DFT results

1. interstitial F in amorphous In-Ga-Zn oxide (In:Ga:Zn = 3:2:1): HSE06 (relaxed in HSE06) (remark: a learned potential made the glass; not checked against measurements; a lower hop is often missed; one hop doesn't show how mobile it is) SD of the lowest hop barrier over sites, F hopping at charge -1 0.33 eV
2. interstitial H in amorphous In-Ga-Sn-Zn oxide (In:Ga:Sn:Zn = 2:1:1:2): HSE06 (relaxed in HSE06) (remark: a learned potential made the glass; not checked against measurements; in r2SCAN it would probably ionise first at some sites) σ(E<sub>a</sub>,min) over sites for a single metal-to-metal H hop, q = -1 0.27 eV
3. a-Ga-Zn-O (Ga:Zn = 1:1) containing an O_i defect: DD-PBE0 (remark: a learned potential made the glass; not checked against measurements; a lower hop is often missed) standard deviation over sites of the lowest single-hop barrier (charge -2, the spare oxide ion moves on) 0.39 eV
4. interstitial H in amorphous In-Sn-Zn oxide (In:Sn:Zn = 3:1:2): DD-PBE0 (remark: a learned potential made the glass; not checked against measurements; in r2SCAN it would probably ionise first at some sites; a larger cell would probably lower r2SCAN's barrier at some sites) σ(E<sub>a</sub>,min) over sites for a single metal-to-metal H hop, q = -1 0.53 eV